First-principles data

the reaction CN* → C* + N* on Ni/Si-terminated NiSi(111) / rev-vdW-DF2 (remark: not checked against measurements; the surface itself rearranges) / reaction energy relative to isolated adsorbed species, without coadsorbate interactions 0.04 eV
TiN(100) surface without adsorbates, one impact of a neutral 35 eV Ar atom, 0 K slab, normal-incidence trajectory whose line lies 1.08 Å from N at the top and 1.12 Å from Ti 0.2 Å under the top / r2SCAN molecular dynamics (remark: one trajectory, not a mean) / kinetic energy of the remaining atoms at the end of the simulation (437 fs) 6.45 eV / final potential energy gain after 437 fs 8.40 eV / time-integrated power lost through damping to the surrounding solid at the end of the 437 fs trajectory 15.25 eV